DFT results

crystal; symmetry; system; theory; oxygen adsorption energy calculated with the RPBE functional [eV]; ΔE_ads(OOH) at the RPBE level [eV]; RPBE adsorption energy of O relative to that of OOH [eV]
Pd2Pt2Te; Cmcm, no. 63; (010) slab; RPBE; 2.14; 4.22; -2.08